InAg₃ (I4/mmm, No. 139)
functional: revPBE
density of states within about 0.4 eV of the Fermi level: 0.311 states/eV per atom

Hf2Zr3NbN6 (P3m1), Ta substituting for Zr (site 3 of 3), 11.1% Ta
functional: DFT-PBEsol
density of states within about 0.4 eV of the Fermi level: 0.282 states/eV per atom

Mn2OS (R-3m), neutral Mn vacancy, 28-atom cell
functional: DFT (LDA)
remark: not the ground state
density of states within about 0.4 eV of the Fermi level: 0.522 states/eV per atom
spin polarisation near the Fermi level: 4.97 %
net spin moment of the cell: 54.43 μB
largest spin moment on one atom: 4.243 μB

WMoSi4 (Cmmm), neutral W-on-Mo antisite, 36-atom cell
functional: AM05
density of states within about 0.4 eV of the Fermi level: 0.122 states/eV per atom

TiTaAl4 (Amm2), Sc substituting for Ta, 1 in 6
functional: DFT-r2SCAN
density of states within about 0.4 eV of the Fermi level: 0.397 states/eV per atom

Hf4Ti3IrSi8 (Pm)
functional: DFT-r2SCAN
density of states within about 0.4 eV of the Fermi level: 0.415 states/eV per atom

BaTiTe₃ (P6₃/mmc, No. 194)
functional: DFT-PBE
density of states within about 0.4 eV of the Fermi level: 0.491 states/eV per atom

Ti (Cmcm)
functional: PBE+SOC
density of states within about 0.4 eV of the Fermi level: 1.188 states/eV per atom

Co₃Cu₃Sn₂ (Pmm2, No. 25)
functional: DFT-PBE
density of states within about 0.4 eV of the Fermi level: 0.885 states/eV per atom
spin polarisation near the Fermi level: -42.01 %
largest spin moment on one atom: 1.026 μB

Cu₂Al₃ (P3̄m1, No. 164)
functional: DFT-r2SCAN
density of states within about 0.4 eV of the Fermi level: 0.229 states/eV per atom

hexagonal ReB₂, Ti_Re defect, 1 out of 8
functional: DFT-PBE
density of states within about 0.4 eV of the Fermi level: 0.230 states/eV per atom

Ti₃MoSi₃Ge (Pmm2, No. 25), biaxially strained by -2.4% in the ordered crystal's own (001) plane
functional: DFT-PBE
density of states within about 0.4 eV of the Fermi level: 0.628 states/eV per atom

6R-TaS2 (R3m), neutral B interstitial, 24-atom cell
functional: DFT-r2SCAN
density of states within about 0.4 eV of the Fermi level: 0.388 states/eV per atom

TaNb4N5 (Amm2), C substituting for N (site 3 of 5), 20% C
functional: DFT-r2SCAN
density of states within about 0.4 eV of the Fermi level: 0.328 states/eV per atom

W₃TaS₇Se (P3m1, No. 156)
functional: GFN1-xTB (tight binding)
density of states within about 0.4 eV of the Fermi level: 0.270 states/eV per atom

Pb₄C₃Ge (P4̄m2, No. 115), neutral C_Pb defect (next to 2 C), 32-site supercell
functional: rev-vdW-DF2
density of states within about 0.4 eV of the Fermi level: 0.210 states/eV per atom